Simulation summary

compound  space group  case  functional  remark  result
iridium aluminum silicide (IrAlSi)  Cmce, #64  -  DFT (r2SCAN)  -  mass density 9.21 g/cm3; formation energy with respect to competing phases -62 meV/atom; energy of cohesion 5.92 eV atom⁻¹; DOS at the Fermi level 0.01 per eV per atom
rutile WO2  -  -  DFT (r2SCAN)  -  energy width ΔE of the transparent range above the lowest plasmon resonance 0.47 eV; energy width of the hyperbolic regime 0.87 eV; CIELAB chroma C*ab 13; perceptual lightness L* 84; a* (redness/greenness) 0.00; CIE b* 13
uranium tungsten oxide (UWO6)  P21/c, #14  -  r2SCAN+U  -  static dielectric constant 10
barium copper oxide (BaCu2O4)  I41/a, #88  temperature: 900, bands: hse06, carriers: electrons, doping: 19  r2SCAN's bands fitted to HSE06's (with spin-orbit coupling)  -  band-gap energy of the bands employed, from HSE06 with spin-orbit coupling (SOC) 2.23 eV
sodium indium iridium sulfide (Na2InIrS4)  R-3m, #166  -  r2SCANh  -  theoretical energy gap 2.1 eV
Cu3Ge2Sb  P63/mmc, #194  (10-12) slab  DFT (r2SCAN)  -  WF 4.6 eV
Mg2Fe3Si3N8  C2, #5  double counting: fixed, bands: r2scan, kelvin: 600  r2SCAN+DMFT at 600 K with a fixed double counting, paramagnetic, with an assumed rate for phonons  -  dc resistivity ρ at T = 600 K (DMFT) 3024 μΩ-cm; S(600 K) from paramagnetic DMFT -4 uV/K
Na8Al4Ta3NbO20  P21/m, #11  -  DFT (r2SCAN)  without LO-TO splitting  highest optical phonon frequency at Γ 925 cm-1
Co2BC  Amm2  -  DFT (r2SCAN)  -  incompressibility 234 GPa
Cd4AsP3  P21, #4  temperature: 600, bands: hse06, carriers: holes, doping: 19  derived from AMSET without the carriers' screening of phonons (r2SCAN's bands fitted to HSE06's, with spin-orbit coupling), and from the phonons' Boltzmann equation (r2SCAN+rVV10)  -  peak p-type ZT at 600 K with the lattice thermal conductivity scaled from 300 K 0.84
Sr6Ge5N2  Pmmn, #59  (001) slab  r2SCAN+rVV10  -  surface energy 0.9 J m⁻²
potassium praseodymium cadmium sulfide (KPrCd2S4)  P-3m1, #164  -  the Wannier-Mott model (on r2SCAN's masses and permittivity)  by the Wannier-Mott model; 4f levels left out  theoretical electron–hole binding energy counted in the optical gap E_opt 0.09 eV
Co3RuBe16Al3Si  R3m, #160  -  DFT (r2SCAN)  -  magnetic moment 0.0 μB/atom
Sc2PdB3C3Bi  P3, #143  -  Boltzmann equation in r2SCAN  -  off-diagonal fraction κOD/κL at room temperature (BTE, r2SCAN) 1.48 %; r2SCAN average phonon linewidth-to-frequency ratio at room temperature 3.3 %
niobium molybdenum selenide (Nb2MoSe)  P4/nmm, #129  spin-orbit: if heavy  linear response in r2SCAN  -  electron-phonon coupling strength 0.94
tungsten molybdenum sulfide (WMoS8)  P1, #1  -  vdW-DF-cx  -  formation energy from the elements -0.5 eV atom⁻¹
barium iron nitride (BaFe2N2)  Cmmm, #65  -  DFT (r2SCAN)  -  theoretical energy gap 0.0 eV
Ti3O3N2  Cmcm, #63  -  TASK  -  theoretical energy gap 2.2 eV
lead tungsten oxide (PbW2O6)  Fm-3m, #225  (311) slab, a different cut  DFT (r2SCAN)  -  surface energy 1.2 J m⁻²
neodymium bismuth oxide (Nd14Bi6O15)  P-4m2, #115  -  DFT (r2SCAN)  -  lowest plasma energy ħω_p over all polarisations 0.01 eV; principal plasma energy ratio ħω_p,mid/ħω_p,max 1; fraction of incident solar radiation absorbed by a flat surface 52 %; T_vis (daylight, 10 nm thick film) 94 %; −ε1/ε2 at 633 nm 0.00; reflectance R at λ = 633 nm 50 %
Co2AlGe2  P2/m  -  r2SCAN+rVV10  -  magnetic moment 0.0 μB/atom
mercury cadmium zinc sulfide (Hg3Cd3Zn2S8)  R3m, #160  -  hybrid DFT (HSE06)  -  theoretical smallest valence-to-conduction band separation at the same k-point 1.56 eV
nickel vanadium oxide (Ni4V2O9)  P-3c1, #165  -  r2SCAN+U  -  theoretical energy gap 1.3 eV
Ag2AuGe2Si3P6  Cm, #8  -  DFT (r2SCAN)  -  mean free path above which phonons carry half of the heat at room temperature (Boltzmann transport, r²SCAN) 33.8 nm; four-phonon scattering fraction for heat-carrying modes at room temperature from the Boltzmann transport equation with r2SCAN 11.7 %